DFT results

Calculations on AgAlSiS4 (space group I-4) with r²SCAN+D4 yield a wavenumber of the lowest-lying optical phonon at the Brillouin zone centre (negative if imaginary) of 65.53 cm^-1, an ε∞ (isotropic average) of 5.008, a static refractive index n(0) averaged over directions of 2.238 and an extraordinary minus ordinary refractive index of -0.015.

Calculations on Cd2HgZnTe2SeS (space group Pmm2) with HSE06 yield a formation energy from the elements of -0.6 eV/atom.

Calculations on RbCO3 (space group R-3c) with r2SCAN (remark: doubtful: the average over energy may be far from the value at the Fermi level itself, and can even change the other way) yield a mean density of states in a window of roughly ±0.2 eV centred on EF of 1.104 states/eV per atom.

Calculations on FePdCu2 (space group P4mm) with EAM (force field) (remark: without LO-TO splitting) yield a maximum zone-center phonon frequency (no LO-TO splitting) of 262 cm^-1.

With r2SCAN, we obtain for KGa2F7 (space group Cmmm) a wavenumber of the lowest-lying optical phonon at the Brillouin zone centre (negative if imaginary) of 70.71 cm^-1, an ε∞ (isotropic average) of 2.260 and a static refractive index n(0) averaged over directions of 1.504.

With r2SCAN, we obtain for Nb4MoC2N3 (space group P-6m2) a phonon-limited basal-plane resistivity at 300 K of 22.17 μΩ-cm, a phonon resistivity ρph parallel to c at T = 300 K of 68.64 μΩ-cm, a total EPC strength λ of 0.289 and a 300 K electron mean free path of 6.865 nm.

With r2SCAN, we obtain for ilmenite-type zinc metagermanate (space group R-3) ((11-20)-plane biaxial strain: +3%) (remark: doubtful: a label or description may not fit the structure that was computed) a wavenumber of the lowest-lying optical phonon at the Brillouin zone centre (negative if imaginary) of 111.3 cm^-1 and an ε∞ (isotropic average) of 4.043.

With HSE06, we obtain for nickel metasilicate (NiSiO3) (space group R-3) (uniaxial [0001] strain of -1.5%) a V/N of 9 A^3/atom.